Simulation summary

InGa4P4Sb in Cm, #8, neutral V_Ga (site 3 of 4), 30-atom cell, from the pure elements / LDA (remark: doubtful: it includes the strain energy of another functional's geometry) / formation energy: 4.16 eV
MnFe2Ge in R-3m, #166, neutral Ge_Mn, 32-atom cell, from the pure elements / PET-OMat-S (machine-learned potential) / formation energy: 0.63 eV
chalcopyrite CuInSe2 in I-42d, neutral In interstitial, 32-atom cell, from the pure elements / PBEsol / formation energy: 2.33 eV
IrO2 in P42/mnm, #136, neutral V_Ir, 24-atom cell, Ir-rich / SevenNet-0 (machine-learned potential) / formation energy: 2.66 eV
Mg2Sc in P63/mmc, #194, neutral Ar_i, 24-atom cell, Mg-rich / PBEsol / formation energy: 4.45 eV
ferroelectric LiTaO3 in R3c, neutral O vacancy, 40-atom cell, from the pure elements / PBE / formation energy: 6.38 eV
Zr2CSn MAX phase in P63/mmc, #194, neutral V_Sn, 32-atom cell, from the pure elements / MACE-MPA-0 (machine-learned potential) / formation energy: 2.14 eV
Na3BN2 in P21/c, #14, neutral V_Na (4-fold site), 24-atom cell, from the pure elements / PBE / formation energy: 2.28 eV
Ti2CGe MAX phase in P63/mmc, #194, neutral V_C, 32-atom cell, from the pure elements / r2SCAN (remark: doubtful) / formation energy: 3.32 eV
InGaN2 in Pmc21, neutral In vacancy, 32-atom cell, from the pure elements / PBEsol / formation energy: 6.14 eV
ordered In0.75Ga0.25Se in P3m1, #156, neutral Ga_Se (site 2 of 4), 32-atom cell, from the pure elements / MACE-MPA-0+D3(BJ) (machine-learned potential) / formation energy: 2.48 eV
SnGe2Si3N8 in C2, #5, neutral Si_Ge, 28-atom cell, from the pure elements / PBEsol / formation energy: -2.25 eV
periclase (MgO), neutral Li_i, 54-atom cell, Mg-rich / PBE / formation energy: 4.94 eV
PtS2 in P-3m1, #164, neutral S_Pt, 27-atom cell, S-rich / r2SCAN+rVV10 (remark: doubtful: it relaxed to a cell whose proportions differ from the given one's by over 8%) / formation energy: 1.14 eV
BaSn3 in P63/mmc, neutral N interstitial, 24-atom cell, Sn-rich / LAK (remark: doubtful: it includes the strain energy of another functional's geometry) / formation energy: 1.49 eV
Na2TaNbO6 in C2, #5, neutral Nb_i, 30-atom cell, from the pure elements / PET-OMat-S (machine-learned potential) / formation energy: 3.46 eV